DFT results

crystal & symmetry & theory & remark & formation enthalpy [eV per atom] \\
\hline
Ba1 Ga3 Zn1 & I-4m2, tetragonal & HSE & - & -0.43 \\
N2 Ti3 Zn1 & P63/mmc, hexagonal & DFT-LDA & - & -1.58 \\
Bi2 Li3 Tb1 & P-3m1, trigonal & PET-OMat-S (machine-learned potential) & - & -0.65 \\
La1 O6 P1 Ra2 & Fm-3m, cubic & r²SCAN & - & -2.88 \\
Au1 V1 & P21/m, monoclinic & r2SCAN+SOC & doubtful: it includes the strain energy of another functional's geometry & -0.03 \\
Mg4STe3 & R3m & AM05 & doubtful: it includes the strain energy of another functional's geometry & -0.89 \\
As1 P2 Ta3 & P-6m2, hexagonal & r2SCAN+SOC & - & -0.89 \\
Br2 Cs2 H4 K3 Na1 & Amm2, orthorhombic & PET-MAD-S 1.6+D3(BJ) (machine-learned potential) & - & -0.88 \\
Sc2SeS & R-3m & DFT-LDA & - & -2.03 \\
Ga1 Mg3 N1 & Pm-3m, cubic & r²SCAN & - & -0.48 \\
Ag1 As1 Cu2 Te4 & I-42m, tetragonal & r²SCAN & - & -0.05 \\
Cd1 F4 Rb2 & I4/mmm, tetragonal & PET-MAD-S 1.6 (machine-learned potential) & - & -2.79 \\